LDA+SOC run on Pb₇Si₄Sn₅ (space group #156) finished: mean density of states in a window of roughly ±0.4 eV centred on E_F = 0.289 states/eV per atom
revTPSS run on Ge₃Mo₁₀Si₃ (space group #42), under uniaxial strain of -2.4% in the [100] direction finished: mean density of states in a window of roughly ±0.4 eV centred on E_F = 0.655 states/eV per atom
DFT-r2SCAN run on C₂SnTi₃ (space group #194), lattice fixed to that of Ti₃C₂Ge finished: mean density of states in a window of roughly ±0.4 eV centred on E_F = 0.289 states/eV per atom
DFT (LDA) run on NbSSe₃Ta (space group #156) (remark: doubtful) finished: mean density of states in a window of roughly ±0.4 eV centred on E_F = 0.681 states/eV per atom
optB88-vdW run on C₆HfNbW₄ (space group #156) finished: mean density of states in a window of roughly ±0.4 eV centred on E_F = 0.447 states/eV per atom
rev-vdW-DF2 run on Mo₃Se₄Te₄V (space group #8), under uniaxial strain of -0.5% in the [100] direction finished: mean density of states in a window of roughly ±0.4 eV centred on E_F = 0.445 states/eV per atom, energy difference ΔE with respect to the unstrained lattice = 0.062 meV per atom, σ_uniaxial (tensile > 0) = -0.196 GPa
DFT-PBE run on Au₂In₃PdSn₆ (space group #8), biaxially strained by +1.5% in the (100) plane finished: mean density of states in a window of roughly ±0.4 eV centred on E_F = 0.423 states/eV per atom
DFT-PBEsol run on Co₂IrRuSi₈ (space group #47) finished: mean density of states in a window of roughly ±0.4 eV centred on E_F = 0.374 states/eV per atom